DFT results

Crystal & Space group & Case & Method & Remark & Result \\
\hline
gas-phase dissociative electron attachment e⁻ + Al(NEt2)3 → Al(NEt2)2⁻ + NEt2 & - & - & B2GP-PLYP-D3(BJ)//ωB97X-D3(BJ) & not checked against measurements & thermochemical threshold E$_{th}$(0 K) 2.86 eV \\
gas-phase reaction Co(Me-amd)2 → Co(CH3NC(CH3)N)(Me-amd) + CH3 & - & Me-amd: N,N'-dimethylacetamidinate & a collision-limit estimate on r²SCAN-D4//PBE0-D3(BJ) with Lindemann falloff & not checked against measurements; a ground state's spin is unsure & log10 of an upper bound on the rate constant in s⁻¹ at 300 °C, in 100 Pa of N$_{2}$ -4.3 \\
β-Si$_{3}$N$_{4}$ & #176 & substitutional Mn on the Si site (MnSi), charge +1, spin 1, about Cs symmetry, nucleus: N with 1 Mn at 1.77 Å and 2 Si at 1.77 Å, 1.77 Å from the atom with the most spin & HSE & - & isotropic ¹⁴N hfcc -5.50 MHz; dipolar hyperfine coupling T of ¹⁴N (A∥ = A$_{iso}$ + 2T) -1.67 MHz; e²Qq/h (¹⁴N) -1.57 MHz; electric field gradient asymmetry parameter 0.89; net spin within the atom's Voronoi cell -0.004 electrons; site-projected net spin of s character (PAW sphere) -0.004 electrons \\
substitutional Pt at a site 2.1 Å below the Mo(110) surface & - & - & BEEF-vdW on rescaled rev-vdW-DF2 geometries & the same calculation in rev-vdW-DF2 missed its lab check on pure metals & substitution energy E$_{sub}$ (Pt on the Mo site, elemental solid reference states) 0.43 eV; seg. energy (ref. like site at depth 4.4 Å, negative favors this site) 0.03 eV \\
gaseous HfCpF3 & - & name: (cyclopentadienyl)trifluorohafnium & binary-encounter-Bethe (BEB) theory on Hartree-Fock orbitals with an ωB97M-V threshold & not checked against measurements; Hartree-Fock's electronic state may differ from DFT's & total electron-impact ionization cross section at 70 eV 15.1 Å²; total electron-impact ionization cross section at 100 eV 15.4 Å²; total electron-impact ionization cross section at 200 eV 13.2 Å²; total electron-impact ionization cross section at 500 eV 8.22 Å²; total electron-impact ionization cross section at 1000 eV 5.12 Å² \\
Pt(CH2CHCH2)2 + AlCl3 → Pt(CH2CHCH2)Cl + Al(CH2CHCH2)Cl2 (gas-phase ligand exchange) & - & - & ωB97X-D3(BJ) & - & reaction entropy ΔS$_{r}$ (298 K, 1 bar) 44.5 J/(mol K); change in zero-point energy on reaction -2.5 kJ/mol \\
hydroxylated monoclinic HfO2(-111), with 2.3 terminal OH and 2.3 bridging OH per nm² & - & O atom (bonded to C and Hf, and to Hf of the surface) of intact adsorbed Hf(MeCp)2Me(OMe), coverage 0.76 per nm² & PBEsol ΔSCF on r²SCAN+rVV10 geometries & its lab check passed, but had no case like this & oxygen 1s ionisation energy referred to the adsorbate-free surface's vacuum level after calibration against a single measured line 536.68 eV; ΔE$_{B}$(O 1s) relative to the substrate line 1.33 eV \\
N/Ti-terminated TiN(100) with adsorbed Ti(HI)(NH) & - & - & RPBE//rev-vdW-DF2 & the same calculation in rev-vdW-DF2 missed its lab check & formation energy relative to Ti(s), HI(g), NH$_{3}$(g) and H$_{2}$(g) 0.71 eV \\
reaction Al(CH3CH(CH2)CH3)(acac)* → Al(acac)* + CH3CH(CH2)CH3* on Al-terminated RuAl(100) & - & acac: acetylacetonate & r²SCAN+rVV10//rev-vdW-DF2 & the same calculation in rev-vdW-DF2 missed its lab check; the top lies below the separated reactants or products & activation barrier relative to the adsorbed reactant 1.14 eV \\
nitrogen-on-oxygen substitutional defect in InGaZnO$_{4}$ (amorphous) & - & on the oxygen site formerly bound to gallium at 1.89 Å, zinc at 2.07 and 2.15 Å and indium at 2.13 Å, Fermi energy at the conduction band edge, with respect to ½N$_{2}$ and ½O$_{2}$ & DD-PBE0 & a learned potential made the glass; not checked against measurements, and a related check on crystals missed; one site in one model & E$_{form}$, charge state +1 5.74 eV; E$_{form}$, charge state -1 3.67 eV \\
Lu-substituted polar orthorhombic ZrO$_{2}$ with Lu on 6.25% of cation sites and 1.56% of the O sites vacant to compensate it & - & (111)-oriented film at +2% biaxial strain, single Zr$_{30}$Lu$_{2}$O$_{63}$ special quasirandom structure & LDA & not checked against measurements & unit-cell edge length a 5.250 angstrom; unit-cell edge b 5.065 angstrom; c lattice parameter 5.088 angstrom \\
reaction H2* + Br* → HBr* + H* on Al-terminated γ-TiAl(110) & - & - & RPBE//rev-vdW-DF2 & only an estimate, as no saddle converged & barrier height from the separately adsorbed reactants 1.45 eV \\